Simulation summary

compound & case & method & distance between the W-W neighbours that the load stretches most (at 0% strain) [Å] & radius of the largest void, to the nearest nucleus (at 0% strain) [Å] \\
\hline
P interstitial at the Σ3 [1-10](111) symmetrical tilt boundary of bcc W & one P atom per 0.17 nm² of boundary, pulled along its normal at 0 K with the lateral lattice held, 30-site bicrystal 4.5 Å across at its narrowest with boundaries 14 Å apart, strain counted from the clean bicrystal's length & DFT (r2SCAN) & 2.74 & 2.2 \\